substitutional Ga on an Hf site near the amorphous HfO2/amorphous InGaZn4O7 interface, 6.0 Å into the amorphous HfO2 from interface 2, at a site bonded to 6 O by HISS (remark: one site in one model; a metastable level in HSE06; a charge may be bound only by the small cell; the same calculation in HSE06 missed its lab check) => transition level above valence band of amorphous InGaZn4O7 (0/-1) 1.82 eV
adsorbate-free Pd(111) surface, ordered monolayer of the thiol C4H10S (R-SH → RS* + ½ H2, R = butyl) by rev-vdW-DF2 (remark: not checked against measurements; r2SCAN+rVV10's magnetism here may be an artefact; a small difference, which magnifies errors) => reaction energy per added molecule (on going from 3.81 to 4.36 per nm², negative if favourable) -1.3 eV, reaction energy per added molecule (on going from 4.36 to 5.09 per nm², negative if favourable) -1.2 eV